DFT results

Nb2NiN4 in Pmc21 by r2SCAN → net moment 0.00 μB per atom
Zr5Al2C3 in R-3m by r2SCAN → density 5.48 g/cm³, energy above competing phases 30 meV/atom, cohesive energy 6.66 eV/atom, states at Fermi level 0.26 per eV per atom
Co3Ta2Ge in P63/mmc by r2SCAN → shear modulus 109 GPa, Young's modulus 280 GPa
Ca2As2O7 in Imma by r2SCAN → shear modulus 119 GPa, Young's modulus 291 GPa
ZnCr2 in P-3m1 by r2SCAN → bulk modulus 81 GPa
ReGaI6 in P6322 by r2SCAN+rVV10 → volume 38.6 Å³ per atom
IrBiYO5 in P-4m2 by r2SCAN+rVV10 → volume 13.1 Å³ per atom
YFe in Cmcm by r2SCAN → density 5.45 g/cm³, energy above competing phases 126 meV/atom, cohesive energy 4.28 eV/atom, states at Fermi level 0.75 per eV per atom
Pd7CoNb in Imm2 by r2SCAN → energy of formation -0.23 eV per atom
Cd17Ag22S8 in P-4m2 by HSE06 → computed band gap 0.00 eV
Mo2Fe3CsO11 in P321 by r2SCAN+U → computed band gap 2.33 eV
MoMn2O6 in P-1 by r2SCAN+U → largest atomic moment 4.09 μB, magnetisation 0.00 T, lead of parallel spins over the best other order -2 meV per magnetic atom